DFT results

Calculations on InAl2As3 in Cc, No. 9 with r2SCAN yield an electron mass in the lightest direction of 0.12 mₑ, an electron mass in the heaviest direction of 0.13 mₑ, an electrons' distance to the next band at their edge of 0.33 eV, an electrons' least distance to the next band, among the states near their edge of 0.26 eV, a distance from the electrons' edge to the other spin's of 0.00 eV and a hole mass in the lightest direction of 0.38 mₑ.

With the study of adsorption in HSE06+D4 (starting from r2SCAN's structures), we obtain for KAlTe2(110) surface in I4/mcm, No. 140 (remark: at this coverage) an adsorption energy of H by HSE06+D4 of 1.46 eV.

Calculations on Bi2Se(10-13) surface in P-3m1, No. 164 with r2SCAN+rVV10 yield a work function of 4.22 eV.

Calculations on Ag7CoSb8S8 in P1, No. 1 with r2SCAN+rVV10 yield a density of 5.51 g/cm³, an energy above competing phases of 105 meV/atom and a cohesive energy of 3.19 eV/atom.

Calculations on MgZn2S3 in Imm2, No. 44 with HSE06 yield a volume of 20.9 Å³ per atom.

With r2SCAN, we obtain for LiSr24Ca7O32 in R3m, No. 160 a volume of 16.4 Å³ per atom.

Calculations on CaZrGe2O7 in C2 (compare: mixture) with PBEsol yield a volume in PBEsol of 13.38 Å³ per atom and a formation energy in PBEsol of -2.519 eV per atom.

With r2SCAN, we obtain for ZrMnGe in Pnma, No. 62 an energy of the cheapest swap of two unlike atoms of 2.58 eV.

Calculations on Ti2Te in Pnma, No. 62 with r2SCAN yield a bulk modulus of 109 GPa.

With r2SCAN, against HSE06's band edges, we obtain for Rh on Si's site in MgCdSi2P4 in I-4 a defect's donor level, below the conduction-band bottom of 1.08 eV, a defect's acceptor level, above the valence-band top of 1.51 eV, a defect's deepest level, from the nearer band edge of 1.04 eV and a peak of the defect's emission of 0.85 eV.

With r2SCAN, we obtain for LiRh3(101) surface in Imm2, No. 44 a surface energy of 2.07 J/m².

Calculations on Cr3Ir7 in C2/m, No. 12 with r2SCAN yield a largest atomic moment of 2.54 μB, a magnetisation of 0.00 T, a size of the spin polarisation at Fermi level of 0.00 % and a lead of parallel spins over the best other order of -86 meV per magnetic atom.